Calculated properties

| Compound | Case | Theory | Remark | Nuclear quadrupole coupling constant C_Q of ¹⁷O [MHz] |
|---|---|---|---|---|
| a-InGaZnO4 (cooling rate 270 K/ps) | O atom (bonded to 4 Zn; 3.76 Å from the defect) at interstitial H (charge -1; as H on metal; nearest metals Zn at 1.7 Å, In at 1.8 Å, Zn at 2.9 Å, Ga at 3.2 Å and In at 3.4 Å) | HSE06 on r2SCAN geometries | such values missed their lab check; a learned potential made the glass; usually not the lowest form at this charge; includes a lasting rearrangement of the glass | 1.91 |